DFT results

Q: What does rev-vdW-DF2 give for CdI2-type HfS2 (remark: doubtful: it includes the strain energy of another functional's geometry)?
A: The formation energy from the elements is -1.7 eV atom⁻¹.

Q: What does hybrid DFT (HSE06) give for SrZrO3 in P4mm?
A: The calculated minimum direct band gap is 5.327 eV.

Task: estimate the SevenNet-l3i5 (machine-learned potential) result for Cu6PbGa in Pmm2, orthorhombic.
Answer: VRH shear modulus G 22.81 GPa and Young's modulus E in the Hill approximation 63.41 GPa

Q: What does DFT (r2SCAN) give for RuCo2NiSi8 in Pmmm, orthorhombic ((001) biaxial strain, ε = -0.75%)?
A: The cell volume per atom is 13 Å³/atom.

Q: What does PBE+D3(BJ) give for Pt3Se4S2 in R3, rhombohedral ((0001) biaxial strain, ε = -1%)?
A: The cell volume per atom is 19 Å³/atom.

Task: estimate the PBE+D3(BJ) result for VSSe in P-6m2, hexagonal ((0001) biaxial strain, ε = -1%).
Answer: cell volume per atom 17 Å³/atom

Task: estimate the PET-MAD-S 1.6 (machine-learned potential) result for Au2CuIn in P3m1, trigonal.
Answer: cell volume per atom 18 Å³/atom

Q: What does DFT-PBE give for CaGa4O7 in C2/c, monoclinic ((001) biaxial strain, ε = +2%)?
A: The strain-induced change in total energy is 5.709 meV per atom and the mean in-plane stress σ_∥ (positive = tensile) is 3.143 GPa.

Q: What does DFT (r2SCAN) give for Ti6CN5 in C2/m, monoclinic ((100) biaxial strain, ε = +0.75%)?
A: The calculated band-gap energy is 0.0 eV.

Q: What does PBEsol+D3(BJ) give for CuS in P42/mmc, tetragonal ((001) in-plane biaxial strain of +3%, no out-of-plane cell relaxation)?
A: The near-Fermi-level density of states (DOS, window half-width ≈ 0.2 eV) is 0.395 states/eV per atom and the Fermi-surface average of v_F is 6.231 10⁵ m/s.

Task: estimate the WC result for Ta3Mn3Sb2 in Pmm2, orthorhombic.
Answer: near-Fermi-level density of states (DOS, window half-width ≈ 0.2 eV) 0.651 states/eV per atom, degree of spin polarisation around E_F 30.79 % and maximum local spin moment 2.518 μB

Q: What does DFT (r2SCAN) give for ZrNbN2 in P4/mmm, tetragonal ((001) in-plane biaxial strain of -4.5%, no out-of-plane cell relaxation)?
A: The calculated band-gap energy is 0.0 eV.

Q: What does CHGNet 0.3.0 (machine-learned potential) give for HfZrTi2Se8 in Pmm2, orthorhombic ((001) biaxial strain, ε = -2%)?
A: The cell volume per atom is 24 Å³/atom.

Task: estimate the DFT-PBEsol result for MnS in R-3m, rhombohedral ((0001) biaxial strain, ε = +2.4%).
Answer: harmonic mean of the directional hole effective masses 0.233 m₀, maximum local spin moment 3.977 μB, strain-induced change in total energy 7.201 meV per atom and mean in-plane stress σ_∥ (positive = tensile) 3.268 GPa
Experiment gives unstrained MnS (α, Fm-3m) an ordered moment of 5 μB (for Mn, low temperature, neutron diffraction).

Task: estimate the DFT (LDA) result for InAs in Cmcm, orthorhombic.
Answer: near-Fermi-level density of states (DOS, window half-width ≈ 0.4 eV) 0.389 states/eV per atom

Task: estimate the revTPSS result for beta-Cu2P2O7 ((100) biaxial strain, ε = +1%) (remark: not the ground state).
Answer: maximum local spin moment 0.688 μB

Task: estimate the PET-OMat-S (machine-learned potential) result for Co3RhAl4 in Im-3m, cubic.
Answer: softest optical mode frequency at q = 0 (negative if unstable) 167.7 cm⁻¹

Q: What does DFT-PBE give for Hf2Zr3Ti2N7 in C2/m (remark: doubtful: it includes the strain energy of another functional's geometry)?
A: The formation energy from the elements is -1.8 eV atom⁻¹.

Task: estimate the MACE-MPA-0 (machine-learned potential) result for Pb2AlNbO6 in P4/mmm.
Answer: bulk elastic modulus 166 GPa

Q: What does PBE+D3(BJ) give for TiSnS2Se2 in Pm, monoclinic?
A: The formation energy from the elements is -0.8 eV atom⁻¹.

Task: estimate the DFT-PBE result for Sc2GaN3 in P-6m2, hexagonal (ordered, space group P3m1, 33% unlike pairs).
Answer: formation energy from the elements -1.2 eV atom⁻¹

Q: What does DFT-PBEsol give for TiSiO4 in P2, monoclinic (-1.5% uniaxial deformation along [001])?
A: The strain-induced change in total energy is 0.440 meV per atom and the tension-positive uniaxial stress is -0.579 GPa.

Task: estimate the optB88-vdW result for Pb2ZrHfO6 in Pmm2, orthorhombic.
Answer: calculated minimum direct band gap 2.413 eV

Q: What does HSE03 give for a sheet of GeSb2STe3 (+3% uniaxial strain in its plane, at right angles to a shortest lattice vector, other dimensions held)?
A: The calculated minimum direct band gap is 0.485 eV.

Task: estimate the DFT-PBEsol result for NiZnO2 in P-4m2, tetragonal (remark: not the ground state).
Answer: cell volume per atom 11 Å³/atom

Task: estimate the DFT-PBEsol result for LiHS in Ama2, orthorhombic.
Answer: calculated band-gap energy 3.2 eV

Task: estimate the HSE06@PBE result for SnGe2N4 in R3m.
Answer: calculated band-gap energy 2.1 eV

Q: What does HSE06@PBE give for Rb2KAsF6 in Fm-3m, cubic (+1.5% shear, axes [001] and [110])?
A: The calculated minimum direct band gap is 5.971 eV.

Task: estimate the PET-OMat-S (machine-learned potential) result for SbGaN2 in P3m1, trigonal.
Answer: formation energy from the elements 0.2 eV atom⁻¹

Task: estimate the DFT (r2SCAN) result for HCoSe2 in Cmcm, orthorhombic (under an applied pressure of 2.5 GPa).
Answer: near-Fermi-level density of states (DOS, window half-width ≈ 0.2 eV) 0.288 states/eV per atom

Q: What does DFT (LDA) give for alpha-ZrSi in Pnma?
A: The elastic Debye temperature θ_D is 539.8 K.

Q: What does PBE0@PBE give for W4Se5Te3 in P3m1, trigonal?
A: The calculated minimum direct band gap is 2.188 eV.